| Compound | System | Functional | Remark | Electric quadrupole coupling constant C_Q of the O-17 nucleus [MHz] |
|---|---|---|---|---|
| reduced-density amorphous InGaZnO4 (ρ = 5.53 g cm⁻³) | O atom (bonded to 2 In and 2 Ga; 3.39 Å from the defect) at an O vacancy (charge 0; the missing O was bonded to 2 In and 1 Ga; nearest metals In at 1.5 Å, In at 2.0 Å, Ga at 2.9 Å, Ga at 3.2 Å and In at 3.2 Å) | HSE06 on r2SCAN geometries | such values missed their lab check; a learned potential made the glass; the sign means little, as η is near 1 | 2.92 |